DFT-r2SCAN run on beta-Ga2O3 (space group C2/m), As on Ga's site, octahedral Ga site, neutral finished: distance from As to each of its 5th through 6th closest O neighbors = 2.38 Å, k_stretch(As–O) for the 5th–6th nearest O = 0.2 eV/Å²
DFT-PBEsol run on cubic In2O3, As_{i} defect, charge state +3 finished: d(As–O) for the 3 closest O atoms = 1.84 Å, distance from As to each of its 4th through 6th closest O neighbors = 2.66 Å